First-principles data

triclinic Ag2 Br6 Li1 Pd1 (P1, No. 1); r2SCAN+rVV10 shifted to the HSE06 gap; calculated onset above band gap: 0.12 eV; onset of direct absorption at 10 per μm: 1.46 eV; direct absorption at 589 nm: 8.7 per μm; efficiency of an ideal solar cell 0.5 μm thick by direct absorption: 29.5 %
Rb3Au2I (I4/mmm); r2SCAN; volume: 45.4 Å³/atom
alumohydrocalcite (CaAl₂(CO₃)₂(OH)₄·4H₂O); r2SCAN+rVV10; elastic constant (C45): 1.1 GPa; elastic constant (C46): 0.6 GPa; elastic constant (C56): -2.1 GPa
CrTiF6 (I4/mmm); r2SCAN+U shifted to the HSE06 gap; calculated onset above band gap: 0.98 eV; onset of direct absorption at 10 per μm: 3.23 eV; direct absorption at 589 nm: 0.39 per μm; efficiency of an ideal solar cell 0.5 μm thick by direct absorption: 7.9 %